DFT results

We ran ωB97X-D3(BJ) on gaseous Sn(CH3C(O)O)(CH3)3 and found that its μ is 1.54 D.
We ran ωB97X-D3(BJ) on gaseous Hf(CH3O)(NH2)3 and found that its μ is 0.53 D.
When gaseous V(NtBu)Cl3 (name: (tert-butylimido)trichlorovanadium) is calculated with ωB97M-V without VV10//ωB97X-D3(BJ), the dipole moment μ is 4.39 D.
When gaseous Rh(C2H4)CpCl2 is calculated with ωB97X-D3(BJ), the μ is 7.85 D.
We ran ωB97X-D3(BJ) on gaseous NiCp(NO) (remark: spin-contaminated) and found that its μ is 1.14 D.
We ran ωB97X-D3(BJ) on gaseous MoO(SiClF2)Cl2 and found that its μ is 2.00 D.
We ran ωB97X-D3(BJ) on gaseous SiF3OCH2CH3 and found that its μ is 2.76 D.
We ran ωB97X-D3(BJ) on gaseous PtH3Cp and found that its μ is 2.07 D.
We ran ωB97M-V without VV10//ωB97X-D3(BJ) on gaseous Cu(dmae)2 (name: bis(2-dimethylaminoethoxo)copper) and found that its dipole moment μ is 0.09 D.
When gaseous Ru(PH2)Cp is calculated with ωB97X-D3(BJ), the μ is 2.13 D.
When gaseous NbCl(CO)4 is calculated with ωB97X-D3(BJ), the μ is 0.73 D.
When gaseous MoO(NH2NH)(acac)2(OH) (acac: acetylacetonate) is calculated with ωB97X-D3(BJ), the μ is 4.89 D.
We ran rev-vdW-DF2 on gaseous Re(C10H15)(CO)3 (C10H15 has SMILES CC1=C(C)CC(C)=C(C)[CH-]1) (derived from a hypothetical crystal (space group P21/c, 4 formula units per primitive cell) with the packing of the Mn analogue) and found that its μ is 5.60 D, its lowest harmonic frequency is 39 1/cm and its average length of the Re–C bonds is 2.181 angstrom.
When gaseous MoH(SiHF2)(EtCp)2 is calculated with ωB97X-D3(BJ), the μ is 5.01 D.
We ran ωB97X-D3(BJ) on gaseous W(NH2NH)(OH)F4 and found that its μ is 5.19 D.
When gaseous La(thd)3(C7H10N2) (C7H10N2 has SMILES CN(C)c1ccncc1) (from the crystal with space group P21, 2 formula units per primitive cell, hypothetical packing copied from the Sm analogue) is calculated with rev-vdW-DF2, the μ is 7.83 D, the average length of the La–O bonds is 2.428 angstrom and the average length of the La–N bonds is 2.697 angstrom.
We ran ωB97X-D3(BJ) on gaseous Ti(N(CH3)2)Cl2I and found that its μ is 4.38 D.
We ran rev-vdW-DF2 on gaseous Fe2(iPr-amd)4 (derived from the crystal (space group C2/c, 2 formula units per primitive cell)) and found that its μ is 0.21 D and its average length of the Fe–N bonds is 2.080 angstrom.
We ran ωB97X-D3(BJ) on gaseous Ru(acac)(CH3)(CO)2 (acac: acetylacetonate) and found that its μ is 3.52 D.
We ran ωB97X-D3(BJ) on gaseous PtH(SiCl3)Cl2(CO) (remark: a species has a lower, rearranged form) and found that its μ is 4.40 D.
We ran ωB97X-D3(BJ) on gaseous PtH(SiHCl2)(CH3)2(CO) and found that its μ is 1.84 D.
When gaseous Zr(CH3CH2O)Cl3 is calculated with ωB97X-D3(BJ), the μ is 3.86 D.
When gaseous B(CH3)2(SCH3) is calculated with ωB97X-D3(BJ), the μ is 1.54 D.
When gaseous Co(CH3O)(EtCp) is calculated with ωB97X-D3(BJ), the μ is 1.47 D.